crystal, case, method, remark, In 3d core-level binding energy shift relative to the In average in the defect-free film [eV]
InGaZnO₄ in the amorphous phase, "In atom (with a share of the trapped electrons; neighbours O at 2.14, 2.25, 2.26, 2.29 and 2.46 Å; nearest metal Zn at 2.69 Å; 1.94 Å from the defect) at an O vacancy (charge 0; the missing O was bonded to 1 In and 3 Zn; nearest metals Zn at 1.6 Å, Zn at 1.8 Å, In at 1.9 Å, Zn at 2.5 Å and Ga at 3.3 Å)", LAK ΔSCF on r²SCAN geometries, not checked against measurements; a learned potential made the glass, -0.40